Computed values

With HSE06-D3(BJ)//r2SCAN+rVV10, we obtain for the etch step (*O)3Si(OCH3) + HCl(g) → (*O)3SiCl + CH3OH(g) (HCl replacing OCH3) on α-cristobalite SiO2(101) at a single-silanol coverage of 4.9 groups/nm² (1.63 nm² surface cell) (remark: not checked against measurements) an adsorption energy E_ads before reaction (negative = exothermic) of -0.49 eV, a ΔE_rxn with reactants and products at infinite separation of 0.17 eV, a relative energy of the adsorbed product state (separated reactants = 0) of -0.11 eV and a desorption energy E_des of the volatile product of 0.29 eV. With rev-vdW-DF2//r2SCAN+rVV10, we obtain for the reaction Si2H6(g) + H* → SiH3* + SiH4(g) (exchange with a surface group; the molecule's Si atom gives one of its own H atoms to the leaving group, and takes the surface's) at a surface Si atom on Si(001)-(2×1):H (2.36 nm² surface cell) (remark: not checked against measurements) an E_ads before reaction (negative = bound) of -0.35 eV, an energy of the separated products relative to the separated reactants of -0.32 eV, an energy change from separated reactants to products still adsorbed on the surface of -0.46 eV and a desorption energy E_des (gaseous product) of 0.13 eV. Calculations on the etch step F2(g) → F (on a further Ge) + F (on its neighbour Si and the site's own Ge), with the surface's Si-Ge (the named bond) parted (the first reaction of F2 near the Ge-Si back bond of (*Si)2(*SiF)GeF) on Si0.5Ge0.5(100)-(2×1), with one F on each dimer atom (at a site where one Si atom starts bonded to Si at 2.35, Ge at 2.39, Ge at 2.40, Ge at 2.40 Å, 1.22 nm² cell) with RPBE//r2SCAN+rVV10 (remark: not checked against measurements; one random arrangement of the alloy) yield an E_ads before reaction (negative = bound) of 0.18 eV and a reaction energy from the separated reactants to the product of -4.16 eV.